DFT results

Nb2Si3C5 (R3m); DFT (PBE); electronic density of states near the Fermi level (within about 0.2 eV) 0.360 states/eV per atom
NbSi3C4 (P-4m2); DFT (PBEsol); volume per atom 11.3 Å3/atom
Co2PCl (P-4m2); DFT (PBE); calculated Eg 0.00 eV
Ga3P2As (P-4m2), +1.5% [100] uniaxial strain; GFN1-xTB (tight binding); volume per atom 23.1 Å3/atom
NbTe4 (P4/mcc); DFT (PBE) (remark: doubtful: it includes the strain energy of another functional's geometry); enthalpy of formation -0.30 eV/atom
ZrTi3O8 (Cmmm); MACE-MPA-0 (machine-learned potential); volume per atom 11.3 Å3/atom
Li2MnFeO4 (P2), +1.5% uniaxial strain along [010]; optB88-vdW; magnetic moment per atom 0.00 Bohr magnetons per atom
Ga3AlN2As2 (Cm); DFT (PBE); electronic density of states near the Fermi level (within about 0.2 eV) 0.145 states/eV per atom
In2Ga3N5 (R3m); GFN1-xTB (tight binding); Voigt–Reuss–Hill shear modulus 41.17 GPa; VRH-averaged elastic modulus E 107.2 GPa; c11 146.1 GPa; c12 59.95 GPa; c13 56.61 GPa; c33 171.3 GPa
MnCoPt3Ni3 (P-4m2); DFT (PBEsol); electronic density of states near the Fermi level (within about 0.2 eV) 1.320 states/eV per atom; spin polarization around the Fermi energy -48.39 %; largest local magnetic moment (spin contribution) 3.060 μB
CdZn4O5 (Cm), +0.8% (001) biaxial strain; DFT (PBEsol) (remark: doubtful: the gap is so narrow that the bands may be inverted); orientationally averaged effective hole mass (harmonic average) 0.182 m_0
Li4Cd2PbSn (R-3m); LDA (VWN); electronic density of states near the Fermi level (within about 0.2 eV) 0.335 states/eV per atom